DFT results

Q: What does HSE12s give for the (100) face of monoclinic IrRh$_{2}$Co$_{4}$ (C2/m, No. 12) (4.2-Å-thick slab)?
A: The theoretical band gap is 0.00 eV.